First-principles data

We ran r2SCAN+SOC on Mg4PdAu2 [R-3m, rhombohedral] and found that its N(E) within ~0.2 eV of E_F is 0.312 states/eV per atom.